Task: estimate the HSE06 result for InAl₂AsP₂ (Cmc2₁).
Answer: calculated E_gap 2.3 eV

Q: What does r2SCAN give for Sc₄N₃Br (P3m1)?
A: The calculated E_gap is 0.0 eV.